Calculated properties

intermetallic FeIrPt6 (No. 12), substitutional Co on the Fe site (Co(Fe)), 1 in 4 / PBEsol / density of states within about 0.4 eV of the Fermi energy 1.018 states/eV per atom / spin polarization P close to the Fermi level -0.77 % / net spin magnetic moment per cell 16.98 μB / maximum atom-resolved spin moment 3.185 μB
La3Ni2Ge2 (Immm), (100) surface, 8.5 Å film / r²SCAN / vacuum work function 3.12 eV
intermetallic Ba3Sr3AgZn2 (No. 157), neutral Sr monovacancy (V(Sr)), 27-atom cell / HSE06 / density of states within about 0.4 eV of the Fermi energy 1.005 states/eV per atom
intermetallic Pt2Al3 (No. 164), neutral Pt-on-Al antisite (Pt(Al)) (11-fold site), 45-atom cell / vdW-DF2 / density of states within about 0.4 eV of the Fermi energy 0.249 states/eV per atom